r²SCAN+rVV10 predicts that UPb2Cs3S6 (C2/m) has a conduction-band effective mass at 10° from [10−1] of 3.4 mₑ, a conduction-band effective mass at 17° from [101] of 5.9 mₑ and an electron effective mass m_e* along the b direction of 8.2 mₑ.
r²SCAN+rVV10 predicts that PuSc2Tl3Te6 (C2/m) has a conduction-band effective mass along a of 7.1 mₑ, an electron effective mass m_e* along the b direction of 9.6 mₑ and a conduction-band effective mass normal to the (001) plane of 36 mₑ.
DFT-r2SCAN predicts that HgAg2SiSe2S2 (Fmm2) has an electron effective mass m_e* along the b direction of 0.10 mₑ, a conduction-band effective mass along a of 0.16 mₑ and an electron effective mass along the c axis of 0.21 mₑ.
DFT-r2SCAN predicts that TiBaP2S8 (P-3) has an in-plane (ab) electron effective mass of 2.2 mₑ and an electron effective mass along the c axis of 6.2 mₑ.
r²SCAN+U+rVV10 predicts that CoCs2Cl4 (Pnma) has an electron effective mass m_e* along the b direction of 18 mₑ and a conduction-band effective mass along a of 20 mₑ.
DFT-r2SCAN gives NaCr2CmO8 (I-4m2) an in-plane (ab) electron effective mass of 1.3 mₑ and an electron effective mass along the c axis of 1.3 mₑ.
r²SCAN+rVV10 gives V2CdO2F8 (P-1) an electron m* at 2° relative to the a axis of 17 mₑ.
DFT-r2SCAN predicts that Lu2CaK7B15O30 (R32) has an in-plane (ab) electron effective mass of 0.65 mₑ and an electron effective mass along the c axis of 0.62 mₑ.
DFT-r2SCAN gives Ti2SrBaO6 (I4mm) an in-plane (ab) electron effective mass of 0.47 mₑ and an electron effective mass along the c axis of 10 mₑ.
r²SCAN+rVV10 predicts that Tc2Cs5N6 (C2/c) has a conduction-band effective mass along a of 33 mₑ.
DFT-r2SCAN gives OsNa3H7 (P42/mnm) an in-plane (ab) electron effective mass of 0.56 mₑ and an electron effective mass along the c axis of 6.6 mₑ.
r²SCAN+rVV10 predicts that ZnKAs (P63/mmc) has an in-plane (ab) electron effective mass of 0.074 mₑ and an electron effective mass along the c axis of 0.34 mₑ.
r²SCAN+rVV10 gives C15H13MnNO5 (P-1) an electron effective mass at 16° from the b axis of 2.0 mₑ, a conduction-band effective mass at 19° from [1−1−1] of 4.3 mₑ and a conduction-band effective mass at 18° from [101] of 12 mₑ.
DFT-r2SCAN predicts that NaClF4 (I-4m2) has an in-plane (ab) electron effective mass of 1.5 mₑ and an electron effective mass along the c axis of 6.7 mₑ.
DFT-r2SCAN predicts that YAgMo2O8 (P-1) has a conduction-band effective mass at 26° from [110] of 1.1 mₑ, a conduction-band effective mass at 20° from [1−11] of 1.9 mₑ and a conduction-band effective mass at 23° from [10−1] of 7.5 mₑ.
DFT-r2SCAN predicts that K2PdTe3O12 (R-3m) has an in-plane (ab) electron effective mass of 1.1 mₑ and an electron effective mass along the c axis of 2.3 mₑ.
r²SCAN+rVV10 predicts that LiGeCl3 (R3m) has an in-plane (ab) electron effective mass of 0.92 mₑ and an electron effective mass along the c axis of 1.4 mₑ.
r²SCAN+rVV10 predicts that BaCaMgBi2 (Cmc21) has a conduction-band effective mass along a of 0.14 mₑ, an electron effective mass along the c axis of 0.68 mₑ and an electron effective mass m_e* along the b direction of 0.86 mₑ.
DFT-r2SCAN predicts that ZnSe (P42/mnm) has an in-plane (ab) electron effective mass of 0.15 mₑ and an electron effective mass along the c axis of 0.13 mₑ. As measured, ZnSe (cubic, F-43m) has an electron mass of 0.16 m_e. As measured, ZnSe (zincblende, F-43m) has an electron mass of 0.14 m_e.
DFT-r2SCAN predicts that Eu2SiO4(CO3) (P-1) has an electron m* at 15° relative to the a axis of 19 mₑ and an electron effective mass at 9° from the b axis of 42 mₑ.
r²SCAN+rVV10 gives GeP2 (Pbam) an electron effective mass along the c axis of 0.13 mₑ, an electron effective mass m_e* along the b direction of 1.1 mₑ and a conduction-band effective mass along a of 1.7 mₑ.
r²SCAN+U predicts that perovskite MnSmO3 has an electron effective mass m_e* along the b direction of 0.55 mₑ, a conduction-band effective mass along a of 3.6 mₑ and an electron effective mass along the c axis of 5.6 mₑ.
DFT-r2SCAN gives PdBi2CaO6 (R3) an in-plane (ab) electron effective mass of 1.1 mₑ and an electron effective mass along the c axis of 1.3 mₑ.
r²SCAN+rVV10 gives KLi2Bi (Pmmn) an electron effective mass m_e* along the b direction of 0.16 mₑ, a conduction-band effective mass along a of 0.17 mₑ and an electron effective mass along the c axis of 0.22 mₑ.
r²SCAN+rVV10 gives TiInCoTe3 (P21/m) an electron effective mass m_e* along the b direction of 1.4 mₑ, an electron m* at 4° relative to the a axis of 2.1 mₑ and an electron mass 4° off the ab-plane normal of 8.2 mₑ.
r²SCAN+rVV10 predicts that Rb2EuCdBi2 (P-4m2) has an in-plane (ab) electron effective mass of 0.48 mₑ and an electron effective mass along the c axis of 0.61 mₑ.
r²SCAN+rVV10 predicts that C4H8CdCl2N8 (P21/c) has an electron mass 4° off the c-axis of 0.81 mₑ, an effective electron mass at 4° to the a* axis of 0.91 mₑ and an electron effective mass m_e* along the b direction of 1.3 mₑ.
r²SCAN+rVV10 predicts that C6H4N2O (P21/c) has an electron effective mass m_e* along the b direction of 4.6 mₑ, an electron effective mass along the c axis of 7.3 mₑ and a conduction-band effective mass along a of 28 mₑ.
r²SCAN+rVV10 predicts that NaGeAs3 (P21/m) has a conduction-band effective mass at 5° from [10−1] of 0.099 mₑ, a conduction-band effective mass at 21° from [101] of 0.27 mₑ and an electron effective mass m_e* along the b direction of 1.4 mₑ.
r²SCAN+rVV10 predicts that InPb2TlBr6 (R3) has an in-plane (ab) electron effective mass of 0.91 mₑ and an electron effective mass along the c axis of 2.7 mₑ.
r²SCAN+rVV10 gives TlOsHCl6 (Cm) an electron m* at 4° relative to the a axis of 5.7 mₑ, an electron effective mass m_e* along the b direction of 8.6 mₑ and an electron mass 4° off the ab-plane normal of 43 mₑ.
r²SCAN+rVV10 gives C4H6AgN3O5 (Pnma) an electron effective mass along the c axis of 2.7 mₑ, a conduction-band effective mass along a of 3.5 mₑ and an electron effective mass m_e* along the b direction of 48 mₑ.